| Crystal | Symmetry | Case | Functional | Remark | Result |
|---|---|---|---|---|---|
| MgAu5Al | P4/mmm | In substituting for Au (12-fold site), 1 in 20 | AM05 | doubtful: it includes the strain energy of another functional's geometry | substitutional energy 0.23 eV |
| Ba2AgGa3 | Fmmm | - | r²SCAN | - | cell length a 9.084 angstrom; unit-cell edge length b 9.806 angstrom; c-axis lattice parameter 15.76 angstrom |
| SnAu2In2 | P-3m1 | - | r2SCAN+SOC | - | V/N 23.6 Å³ per atom |
| Ag5Pd | Cmmm | point defect Au_Pd, substituted fraction x = 1/6 | GGA-PBEsol | doubtful | electronic density of states near the Fermi level (within about 0.4 eV) 0.278 states/eV per atom |
| Rh3Mn2Ge | P-3m1 | neutral point defect Mn_Rh (next to 2 Ge and 6 Mn), 36-atom supercell | mBEEF | - | electronic density of states near the Fermi level (within about 0.4 eV) 0.353 states/eV per atom; spin polarization around the Fermi energy 37.41 %; total magnetic moment per cell 58.05 μ_B; largest local magnetic moment (spin contribution) 3.924 μ_B |
| Sr2ZnNBi | P21/m | (010) surface, 6.3 Å film | HISS | - | calculated minimum vertical band gap 1.344 eV |
| NiFeTe | - | point defect Co_Fe in a sheet, substituted fraction x = 1/8 | r²SCAN | - | electronic density of states near the Fermi level (within about 0.4 eV) 0.616 states/eV per atom; spin polarization around the Fermi energy -12.93 %; total magnetic moment per cell 25.6 μ_B; largest local magnetic moment (spin contribution) 3.007 μ_B |
| AlNi4 | C2/m | point defect Si_Al, substituted fraction x = 1/6 | r2SCAN+rVV10 | - | substitutional energy -0.13 eV |
| Ga2In3Mg4 | - | (110) film, thickness t ≈ 8 Å (ordered-cell indices) | r²SCAN | - | work function φ 3.99 eV |
| NiPd2Fe | P4/mmm | - | TM | doubtful: it includes the strain energy of another functional's geometry | excess enthalpy over a mechanical mixture of Pm-3m Ni3Fe and Pm-3m Pd3Fe 31.60 meV per atom |
| Co2TaTi(110) surface | P4/mmm | 8.0 Å thick layer | r²SCAN | - | average nearest-neighbor distance 2.480 angstrom; z_max − z_min of the slab's atomic positions 6.410 angstrom; smallest interatomic separation 2.390 angstrom |
| MoO3-II | P2_1/m | point defect Ge_Mo, substituted fraction x = 1/8 | r2SCAN+rVV10 | - | total magnetic moment per cell 2 μ_B; largest local magnetic moment (spin contribution) 1.127 μ_B |
| BiSr8Sb2AsBr4 | Pm | - | HSE | - | V/N 36.7 Å³ per atom |
| Ni4Rh5 | I4/mmm | - | r2SCAN+rVV10 | doubtful: it includes the strain energy of another functional's geometry | ΔEf 0.04 eV per atom |
| Zn4CdMg2O7 | Cm | neutral point defect F_i, 28-atom supercell | r2SCAN+D3(BJ)-ATM | - | total magnetic moment per cell 0.988 μ_B; largest local magnetic moment (spin contribution) 0.168 μ_B |
| Co7Ni2Cu | P3m1 | Ru substituting for Co (site 4 of 7), 14.3% Ru | LDA | - | electronic density of states near the Fermi level (within about 0.4 eV) 1.189 states/eV per atom; spin polarization around the Fermi energy -37.84 %; total magnetic moment per cell 10.02 μ_B; largest local magnetic moment (spin contribution) 1.594 μ_B |